Computed values

crystal  symmetry  system  functional  shift of the outer Sc atoms toward the vacuum, relative to the slab midplane [Å]  shift of the outer V atoms toward the vacuum, relative to the slab midplane [Å]  shift of the outer P atoms toward the vacuum, relative to the slab midplane [Å]
ScVP  P4/nmm  (100) surface, ScVP termination above ScVP  r²SCAN  0.01  -0.12  -0.02